GaN, layered hexagonal, buckling suppressed by constraint, Lu dopant on 41.7% of cation sites, stress-free, Ga28Lu20N48 SQS supercell, one configuration / HSE06 on r²SCAN+rVV10 geometries (remark: this method missed its lab check) / calculated band gap E_g (counting any defect levels) 2.27 eV